## AgCuIn2Te4 (I-42m), (001) in-plane biaxial strain of -2%
DFT-r2SCAN results
lattice constant a: 6.243 Å
lattice constant c: 12.98 Å
density: 5.983 g/cm³
mean distance to the nearest neighbour: 2.657 Å
shortest distance from Cu to its first shell of neighbours: 2.571 Å
longest distance from Cu to its first shell of neighbours: 2.571 Å